DFT results

[LDA] MgSnP (space group P4/nmm) (remark: doubtful: it includes the strain energy of another functional's geometry): energy of formation = -0.30 eV/atom
[HSE12s] ScPdIn2 (space group Cmcm), (001) surface, 7.3 Å film: density of states within about 0.2 eV of the Fermi level = 0.495 states/eV per atom